Simulation summary

Calculations on HfWIr2O8 (space group Pmmm) with r2SCAN+rVV10 yield an electronic density of states near the Fermi level (within about 0.4 eV) of 0.392 states/eV per atom.

With GGA-PBEsol, we obtain for rock salt indium nitride (space group Fm3̄m) an electronic density of states near the Fermi level (within about 0.2 eV) of 0.021 states/eV per atom.